Computed values

Tl2Nb6VCl18 (R-3), T = 300 K; r²SCAN+U; cubic-to-harmonic force ratio in percent at classical thermal displacements 15; four-phonon percentage of the total scattering rate of heat-carrying phonons 17; 100 × κC/(κP + κC) 43